Simulation summary

ωB97X-D3(BJ) predicts that MoI₄ + H₂O₂ → Mo(OOH)I₃ + HI (gas-phase protonolysis) has a r(Mo–O) for the bond formed in the first product of 1.88 Å, a MBO of the newly formed Mo–O bond in product 1 of 1.22, a q_Mo (Hirshfeld, product 1) of 0.45 e, a distance between the newly bonded H and I atoms in the second product of 1.61 Å and a Mayer bond index for the H-I bond formed in the second product of 0.99.
DD-r²SCAN + one-dimensional multiphonon theory with HSE06 coupling gives a F atom occupying an O lattice site in theta-Al₂O₃ [C2/m] (at the O site with 3 Al neighbors (average distance 1.79 Å), spin moment 1 μB in the 0 charge state and 0 μB in the -1 charge state, with the -1 charge state in a metastable structure) (remark: one charge is never the lowest (negative U); near or past the s-wave limit, so it only shows fast capture; such values missed their lab check badly, and real capture can be far faster) a σn(T = 300 K) for direct multiphonon capture of an electron at a defect of charge 0 of 1.4e-13 cm².
RPBE//r²SCAN+rVV10 gives the etch step (*N)2(*NH)Sn(NH2) + HF(g) + H2O(g) → (*N)2(*NH)SnF + H2O(g) + NH3(g) (HF replacing NH2, with H2O as the proton's relay; Sn in place of the reacting Si atom) on NH₂/NH-terminated β-Si₃N₄(0001) (6.0 NH₂/nm², 6.0 NH/nm²) (supercell cross-section 1.50 nm²) (remark: r2SCAN+rVV10 missed its lab check on barriers) a backward activation energy Ea,b (adsorbed products as reference) of 0.79 eV and an overall barrier height (greatest energy of any state above any preceding one, desorption steps included) of 0.38 eV.
ωB97M-V//ωB97X-D3(BJ) gives the gas-phase dissociation Zr(vinyl)(NMe2)3⁺ (rearranged) → Zr(vinyl)(NMe2)2 + NMe2⁺ (rearranged) (remark: not checked against measurements) a fragmentation energy at 0 K of 2.58 eV.
r²SCAN gives Mn on In's site at the P core of the perfect 60° dislocation in InP [F-43m] (Burgers vector 1/2⟨110⟩, line along ⟨110⟩, glide plane (111), core structure: glide set, with a 5/7 ring and a single period, one defect per 16.7 Å of line) (remark: not checked against measurements) a charge transition level ε(0/-1) in the bulk, relative to the VBM of 0.17 eV.
RPBE//r²SCAN+rVV10 predicts that the reaction Hf(acac)* + F* + Sn(acac)2(g) → Hf(acac)2* + SnF(acac)(g) at a top Hf atom (originally bonded to 6 F) on (-111)-oriented HfF₄ surface (1.78 nm^2 surface supercell) (remark: not checked against measurements) has a ligand uptake energy (negative = exothermic) of -0.05 eV.
r²SCAN+rVV10 predicts that the band of the O-H stretch of hydrogen-bonded OH bonded to Hf and Si (the higher in wavenumber of 2 such; one mode per cell) at the reacting site after the step O-H* + HfCl4 → O-HfCl3* + HCl on α-quartz SiO₂(10-10) slab with vicinal silanols at 7.6 per nm² (supercell cross-section 1.3 nm²) (remark: such values missed their lab check in r2SCAN+rVV10; the product may have lower forms) has a harmonic frequency of 3593 cm⁻¹ and a harmonic frequency with H replaced by D of 2617 cm⁻¹.
GGA-PBEsol gives rock-salt BaO with 2 Mg for Ba in 16 formula units (one quasi-random cell, stress-free, space group Cm, pseudocubic axes a ≤ b ≤ c, single domain at 0 K and fixed strain) (remark: not checked against measurements; the cell is polar, so this may be a frozen ferroelectric's response) a b-axis relative permittivity between −1 and +1 MV/cm of 33.7, an electric-field-induced polarisation at 1 MV/cm along the stiffer of +b and −b of 2.82 μC cm⁻², an ESD at 1 MV/cm along b (stiffer bias polarity) of 1.39 J/cm³, a field-induced polarization at 1 MV/cm along b in the softer sense of 2.97 μC cm⁻² and an energy storage density at 1 MV/cm along b, in the softer direction of 1.49 J/cm³.